DFT results

(011̄2) surface of α-AlF₃ at its hexacoordinate site, reaction Al(acac)2* + F* + Sn(acac)2(g) → Al(acac)3* + SnF(acac)(g) at a top Al atom (originally bonded to 6 F), 1.92 nm² cell; rev-vdW-DF2//r2SCAN+rVV10 (remark: not checked against measurements; a state may be metastable; crowded by its periodic images); reaction energy of the ligand's uptake 0.57 eV
GaF₃(011̄2) surface at a six-coordinate site, reaction Ga* + F* + CH3OH(g) → Ga(OCH3)* + HF(g) at a top Ga atom (originally bonded to 6 F), 2.01 nm² cell; r2SCAN+rVV10 (remark: not checked against measurements; a state may be metastable); reaction energy of the ligand's uptake -0.22 eV
F-terminated m-ZrO₂(1̄11) (18.0 F nm⁻²), reaction Zr(OiPr)3* + F* + iPrOH(g) → Zr(OiPr)4* + HF(g) at a top Zr atom (originally bonded to 6 F; already out on the surface, 6.4 Å from its lattice site), in a rebuilt form of the surface, 1.33 nm² cell; RPBE//r2SCAN+rVV10 (remark: not checked against measurements; includes a rearrangement of the surface; the surface has many rebuilt forms, and lower ones may exist; the surface is metastable, as it has a lower form); reaction energy of the ligand's uptake 0.92 eV